First-principles data

## hexagonal lanthanum bromide (LaBr) in P63/mmc, no. 194
r²SCAN+rVV10 results
formation energy from the elements: -1.60 eV per atom

## hexagonal intermetallic MgCuGa in P63/mmc, no. 194
DFT (PBEsol) results
formation energy from the elements: -0.17 eV per atom

## rhombohedral strontium yttrium arsenide (Sr2Y5As5) in R-3m, no. 166
r²SCAN+rVV10 results
formation energy from the elements: -1.28 eV per atom

## RbScCl2F2 in P4/mmm
DFT (r2SCAN) results
formation energy from the elements: -3.21 eV per atom

## tetragonal intermetallic HgPb2 in I4/mmm, no. 139
DFT (LDA) results
formation energy from the elements: 0.00 eV per atom
experimental value: HgPb2 (phase not stated): formation enthalpy = 0.05 kcal/mol

## triclinic LiHgB3O6 in P-1, no. 2
hybrid DFT (HSE06) results
formation energy from the elements: -2.09 eV per atom

## CsRbPd2Te4 in C2221
r²SCAN+rVV10 results
formation energy from the elements: -0.70 eV per atom

## orthorhombic sodium indium titanium oxide (NaInTi2O6) in Pmn21, no. 31
DFT (r2SCAN) results
formation energy from the elements: -2.74 eV per atom